rutile TiO2 with 2 Al for Ti and 1 O vacancy in 16 formula units, lowest arrangement found, (001) film at -2% biaxial strain, space group Fmm2, the ideal rutile cell's axes a ≤ b by PBEsol on r2SCAN+rVV10 geometries (remark: not checked against measurements; the rutile cell can't hold a distortion that may lower it) -> mean O Born charge Z* parallel to a -2.81 e, average O Born charge Z* parallel to b -2.81 e, average dynamical effective charge of oxygen in the c direction -3.42 e
iPr-dad adsorbed on Si-terminated CoSi2(111), iPr-dad: 1,4-diisopropyl-1,4-diazabutadiene by detailed balance with unit sticking on r2SCAN+rVV10//rev-vdW-DF2 (remark: the same calculation in rev-vdW-DF2 missed its lab check on binding energies) -> log10 of the thermal desorption rate constant k_des in s⁻¹ at 200 °C -11.1, log10 of the thermal desorption rate constant k_des in s⁻¹ at 300 °C -5.6, log10 of the thermal desorption rate constant k_des in s⁻¹ at 400 °C -1.8
glassy AlF3, reaction AlCl* + F* + HCl(g) → AlCl2* + HF(g) at a top Al atom (originally bonded to 5 F), 1.39 nm² surface cell by r2SCAN+rVV10 (remark: not checked against measurements; one site of one small amorphous model) -> ligand-uptake reaction energy 0.49 eV
C2H2 on amorphous HfO2 with 6.7 OH/nm², undissociated, 0.84 molecules/nm² by r2SCAN+rVV10 (remark: one small patch, and a learned potential made the glass) -> adsorption-induced change in vacuum level, ΔE_vac -0.08 eV
ruthenium (P6_3/mmc), suspended (10-10)-oriented film, 1.41 nm in thickness,, conduction along [0001] at 300 K, 12 layers of atoms, each face ending in Ru and cut 0.78 Å above the layer beneath by PBEsol on rescaled r2SCAN geometries (remark: not checked against measurements; functionals differ widely on its moments) -> ballistic conductance per unit width at E − EF = -0.2 eV 18.5 G₀/nm, ballistic conductance per unit width at E − EF = -0.1 eV 19.9 G₀/nm, ballistic conductance per unit width at E − EF = +0.1 eV 21.0 G₀/nm, ballistic conductance per unit width at E − EF = +0.2 eV 22.3 G₀/nm
monolayer penta-PdS2 (free-standing) containing P_S by DFT-HSE06 (remark: a charge is only barely stable) -> lowest-energy charge state for a mid-gap Fermi level 0.00 e, most positive thermodynamically stable charge 1 e, most negative stable charge state -1 e
H-decorated O vacancy near the interface of amorphous HfO2 on amorphous InGaZnO4, z = 1.9 Å into amorphous HfO2, with z = 0 at interface 1 by HISS (remark: one site in one model; one charge is only metastable; the passivant doesn't stay bonded at the defect; includes a wider rearrangement of the stack; the same calculation in HSE06 missed its lab check) -> Fermi level above the amorphous InGaZnO4 VBM at which charge states +3 and +1 have equal formation energy 4.69 eV
bare cubic TaN(100), distorted, Si atom (in ClH2Si; bonded to 2 H and Cl, and to Ta of the surface) of reacted SiH2Cl2 (split into ClH2Si (on Ta) and Cl (on Ta)), coverage 0.65 per nm² by RPBE ΔSCF on r2SCAN+rVV10 geometries (remark: its lab check passed, but had no case like this; the thin slab distorts; the surface is metastable, as it has a lower form; the slab is probably too thin, so it may be 0.4 eV off; other products may be lower) -> binding energy of the Si 2p3/2 photoemission line (zero at the Fermi level, calibrated using one measured line) 100.50 eV
a-Si3N4 surface at coverages of 4.3 nm⁻² for NH2 and 4.3 nm⁻² for NH, C atom (bonded to H, 2 C and Mg; one of 6 alike) of intact adsorbed MgCp2, at a coverage of 0.86/nm² by r2SCAN ΔSCF on r2SCAN+rVV10 geometries (remark: not checked against measurements; one small patch, and a learned potential made the glass; the surface is metastable, as it has a lower form; partly dissociated, with a bond stretched by over 18%) -> chemical shift of the C 1s binding energy against C with H, 2 C and Mg neighbours in magnesocene vapour -2.35 eV, initial-state part of the C 1s shift (relative to C bonded to H, 2 C and Mg in gaseous MgCp2) -1.40 eV, final-state (screening) part of the C 1s shift (relative to C bonded to H, 2 C and Mg in gaseous MgCp2) -0.95 eV
GaAs(110) with Ga-OH and As-H surface groups, one on each top Ga and As atom, reaction O-H* + SiMe3(NMe2) → O-SiMe3* + HNMe2 (first ligand exchange), 1.35 nm² surface cell by ωB97M-V//r2SCAN+rVV10 (remark: r2SCAN+rVV10 missed its lab check on barriers) -> activation barrier from the adsorbed state 0.82 eV, ΔE‡ measured from the infinitely separated reactants 0.09 eV, reverse reaction barrier relative to the adsorbed product state 1.57 eV, overall activation energy, largest rise from any state to a later one, with desorption included 0.82 eV
the reaction CH2CHCH2O* → CH2CHCHO* + H* on Rh(111) by harmonic transition-state theory on optB88-vdW//rev-vdW-DF2 (remark: the same calculation in rev-vdW-DF2 missed its lab check on barriers) -> log10 k_fwd (s⁻¹) at 200 °C 11.3, log10 k_fwd (s⁻¹) at 300 °C 11.6, log10 k_fwd (s⁻¹) at 400 °C 11.9, base-10 logarithm of the per-site reverse rate constant in s⁻¹ at 300 °C and unit coverages 5.5
thermal ALD Mo on Mo(110), pulse sequence Mo(CH2CHCHCH2)3 → O3 → H2, doses: 10 Pa for 2 s then 100 Pa for 10 s then 100 Pa for 10 s, with 5 s purges by a mean-field microkinetic model on RPBE//rev-vdW-DF2 (worse than guessing on published processes) (remark: this model missed its lab check; depends on steps whose barriers are unknown; the precursor already loosens a ligand as it lands; the model has no sink for the precursor's carbon, so any that stays limits growth; saturation is unsure, as dense layers rebuild the surface; self-limited growth) -> net number of Mo atoms deposited per unit area per cycle at 300 °C 1.4 atoms/nm², net number of Mo atoms deposited per unit area per cycle at 400 °C 1.3 atoms/nm²
aqueous-phase scission of the germanium–tellurium bond in GeH2(OH)-TeGeH3 (a molecular model for GeTe) by HF, 3 additional explicit water molecules, 1 M etchant, associative mechanism by r2SCAN-D4/SMD//B3LYP-D4 (remark: this method missed its lab check) -> G(reactant complex) − G(separated reactants) at 25 °C 16.3 kJ/mol, Gibbs free energy of the first transition state (Ge-F bond formation and 2 H transfers) relative to the separated reactants at 25 °C 47.1 kJ/mol, ΔG of the adduct intermediate with respect to the separate reactants at 25 °C 44.7 kJ/mol, ΔG(isolated reactants → transition state 2) for cleavage of the Ge–Te bond at 25 °C 61.8 kJ/mol, free energy of the product complex with respect to the isolated reactants at 25 °C 48.2 kJ/mol
beta-gallium oxide, complex formed by a C dopant on an O site and an O vacancy (CO–VO), charge +2, at a 3-fold site of O and a 4-fold site of O, C1 symmetry, atom: the defect's C, with 1 O and 3 Ga as neighbours by DFT-r2SCAN (remark: the structure may be metastable in r2SCAN) -> single-atom spring constant k_max along the stiffest direction with all other atoms clamped 27.5 eV/Å², second-largest eigenvalue of the single-atom Hessian (all other atoms frozen) 20.1 eV/Å², on-site IFC (softest axis, other atoms fixed) 15.0 eV/Å²
amorphous In-Ga-Zn oxide (In:Ga:Zn = 3:1:2), O atom (bonded to 3 In and 1 Zn; 3.99 Å from the defect) at an O vacancy (charge +2; the missing O was bonded to 2 In, 1 Ga and 1 Zn; nearest metals In at 2.1 Å, In at 2.3 Å, Ga at 2.4 Å, Zn at 2.9 Å and Ga at 3.3 Å) by DFT-r2SCAN (remark: not checked against measurements; a learned potential made the glass; includes a lasting rearrangement of the glass; without the cell's charged background, about 0.2 eV higher per unit of positive charge; with the core hole its sign may differ) -> initial-state ΔBE(O 1s) vs. the O mean in the defect-free film 0.48 eV, initial-state O 1s core-level shift (CLS) from the same atom's binding energy in the pristine structure 0.35 eV
NiAl (Pm-3m), Cr on Al's site at the antiphase boundary on (110), with a shift of 1/2[1-11], after sliding sideways from the ideal structure by DFT-r2SCAN -> m_Cr at the fault-plane nearest site 3.04 μ_B, magnetic moment of Cr far from the fault 3.05 μ_B
one F atom replacing one O atom in amorphous In-Ga-Zn oxide (In:Ga:Zn atomic ratio 1:4:1), averaged over sites by DD-PBE0 (remark: a learned potential made the glass; not checked against measurements) -> O-vacancy filling reaction energy vs. ½F2 (q_empty = 0, q_filled = +1, EF at CBM, favorable below zero) -3.82 eV, O-vacancy filling reaction energy vs. ½F2 (q_empty = +2, q_filled = +1, EF at CBM, favorable below zero) -5.37 eV
atomic O adsorbed on α-cristobalite SiO2(101) with 2.4 OSiMe3 and 2.4 OH per nm², coverage 0.61 per nm², reacted: CH3O (with CH3 from the surface, on Si) by RPBE-D3//r2SCAN+rVV10 (remark: not checked against measurements; one of several forms of this termination; other products may be lower) -> reactive adsorption energy relative to the gas-phase molecule (negative = exothermic) -5.41 eV
wurtzite Al0.67Sc0.33N(0001) capacitor with short-circuited V(001) electrodes, 8 cation planes thick, ordered alloy with zigzag chains of the rarer cation, bcc V strained to fit the film, single domain by r2SCAN+rVV10 (remark: the same calculation in HSE06 missed its lab check; the electrode is strained by up to 5.4%; an interface reacted; a band edge is near the Fermi level in r2SCAN+rVV10, so carriers may spill into the film) -> n-type SBH (polarization away from the interface) 1.03 eV, electron SBH at the interface on the head side of the polarization vector 0.22 eV, p-type Schottky barrier with polarisation pointing away from the interface 2.08 eV, hole SBH at the interface on the head side of the polarization vector 2.90 eV
amorphous mixed oxide of indium, gallium and zinc in the atomic proportions 1:2:1, Ga atom (neighbours O at 1.81, 1.82 and 1.90 Å; nearest metal Zn at 2.78 Å; 1.78 Å from the defect) with the most spin in its sphere at an O vacancy (charge +1; the missing O was bonded to 1 In, 2 Ga and 1 Zn; nearest metals Ga at 1.8 Å, In at 1.9 Å, Ga at 2.1 Å, Zn at 2.5 Å and Zn at 3.5 Å) by HSE06 on r2SCAN geometries (remark: a learned potential made the glass; this form is never the stable one in HSE06) -> s-orbital spin population in the atom's PAW sphere 0.053 electrons, p-orbital spin population in the atom's PAW sphere 0.093 electrons, net spin of d character in the atom's projector augmented-wave sphere 0.020 electrons
CH2CCH on the Al/Sc-terminated (111) surface of Al3Sc by optB88-vdW//rev-vdW-DF2 (remark: the same calculation in rev-vdW-DF2 missed its lab check) -> E_form using CH4 gas and H2 gas as references 3.24 eV
gaseous Cr(CO)2, name: dicarbonylchromium by binary-encounter-Bethe (BEB) theory on Hartree-Fock orbitals with an ωB97M-V threshold (remark: not checked against measurements; Hartree-Fock's electronic state may differ from DFT's; spin-contaminated) -> Maxwellian electron-impact ionization rate coefficient at Te = 2 eV 1.1e-15 m³/s, Maxwellian electron-impact ionization rate coefficient at Te = 3 eV 4.3e-15 m³/s, Maxwellian electron-impact ionization rate coefficient at Te = 5 eV 1.7e-14 m³/s, Maxwellian electron-impact ionization rate coefficient at Te = 10 eV 6.8e-14 m³/s
nonpolar layered hexagonal GaN in which the layers are held flat, zinc substitutes for 18.8% of the cations and 6.25% of the nitrogen sites are left empty to compensate, stress-free, Ga39Zn9N45 SQS supercell, one configuration by HSE06 on r2SCAN+rVV10 geometries (remark: this method missed its lab check) -> calculated bandgap (counting any defect levels) 1.4 eV
SiH3CH3 on the silicon-terminated (021) surface of C49-phase TiSi2 (lattice parameters a < c < b) by rev-vdW-DF2 (remark: this method missed its lab check) -> energy of adsorption (negative = exothermic) -0.33 eV, formation energy relative to CH4(g), SiH4(g) and H2(g) -0.09 eV
TiN(001)/m-HfO2(010)/TiN(001) stack, Ti atom (bonded to 1 H at 1.85 Å and 5 N at 2.01 to 2.18 Å; bonded to the added H; in the electrode's outer plane) at interstitial H (1.7 Å into the monoclinic HfO2(010) from the electrode's outer plane) in a stack by DFT-r2SCAN (remark: one small model of the interface; the stack has a lower, rebuilt form; includes a wider rearrangement of the stack; atoms move off their sites) -> ground-state Bader charge of Ti 1.77 e
InGaZnO4 quenched into the amorphous state at 3 K ps⁻¹, O atom (bonded to 1 In, 1 Ga and 1 Zn at 1.82 to 2.05 Å), defect-free, melt-quenched sample 7 by DFT-r2SCAN (remark: such values missed their lab check; a learned potential made the glass) -> oxygen-17 quadrupolar coupling C_Q 4.76 MHz, quadrupolar asymmetry parameter ηQ 0.42
the aqueous equilibrium [Pt(H2O)4]²⁺ + C2O4²⁻ ⇌ [Pt(C2O4)(H2O)2] + 2 H2O, ligand, in any protonation state: oxalate by LC-ωPBE-D3(BJ)/SMD//B3LYP-D4 with no outer waters (remark: the same calculation in ωB97M-V/SMD missed its lab check; the method's mean absolute error on like measurements is 8.8 log units) -> log10 of the stability constant at 25 °C 24.4
isolated neutral N–Y atom pair, lowest electronic state found, interaction energy divided by the bare nuclear Coulomb repulsion by scalar-relativistic r2SCAN (remark: not checked against measurements) -> Coulomb screening factor for atoms 0.15 Å apart 0.347, Coulomb screening factor for atoms 0.2 Å apart 0.270, Coulomb screening factor for atoms 0.25 Å apart 0.218, Coulomb screening factor for atoms 0.3 Å apart 0.174, Coulomb screening factor for atoms 0.35 Å apart 0.138, Coulomb screening factor for atoms 0.4 Å apart 0.111
second transition state in the aqueous cleavage of the Si-C bond of Si(CH2SiH3)F2-CH2SiH3 (a cluster model of SiC or SiCO) by F⁻, 3 further explicit waters, etchant at 1 mol/L, associative path; at this point: Si-O forms, Si-C breaks and H transfer by B3LYP-D4/C-PCM -> interatomic distance r(Si-C) for the bond to the departing group 2.443 Å, unsigned wavenumber of the imaginary mode 1116 cm^-1, incipient Si–O bond length 1.860 Å, ∠(incoming group···central atom–leaving group) 73 degrees
amorphous mixed oxide of indium, gallium and zinc in the atomic proportions 1:1:4, O atom (neighbours Ga at 1.90 Å (which has 4 O), Zn at 1.94 Å (4 O), Zn at 1.98 Å (3 O), Zn at 2.05 Å (3 O); 3.17 Å from the defect) at an O vacancy (charge 0; the missing O was bonded to 4 Zn; nearest metals Zn at 1.5 Å, Zn at 1.8 Å, Zn at 1.9 Å, Zn at 3.2 Å and Zn at 3.3 Å) by r2SCAN ΔSCF (remark: not checked against measurements; a learned potential made the glass) -> O 1s core-level binding energy shift relative to the O average in the defect-free film 0.44 eV
wurtzite Zn0.67Mg0.33O with Sr on 8.33% of the cation sites, stress-free, one quasi-random Zn28Mg16Sr4O48 cell by r2SCAN+rVV10 (remark: this method missed its lab check) -> ε∞ perpendicular to c 3.63, extraordinary component of the high-frequency dielectric tensor, E ∥ c 3.68
bare tetragonal W2N(001), of the β-Mo2N type, surface N atom (bonded to 5 W; level with the surface's top heavy atom; one of 8 alike) by PBEsol ΔSCF on r2SCAN+rVV10 geometries (remark: its lab check passed, but had no case like this; the surface is metastable, as it has a lower form) -> binding energy of the N 1s photoemission line (zero at the Fermi level, calibrated using one measured line) 398.56 eV, N 1s BE shift from the substrate signal -0.24 eV